DFT results

r²SCAN gives V7Cu2S12 (space group P-1) a formation enthalpy of -1.07 eV atom⁻¹.
r²SCAN predicts that Pd8Nb (space group I4/mmm) has a mean atoms-in-molecules (AIM) charge on Nb of 1.61 e and a mean atoms-in-molecules (AIM) charge on Pd of -0.20 e.
r2SCAN+rVV10 predicts that ULaPb2S6 (space group R3) has an electron effective mass m* of 11.00 m_e.
HSE06 predicts that CuRbCl3 (space group C2/c) has a calculated VBM–CBM gap of 2.68 eV.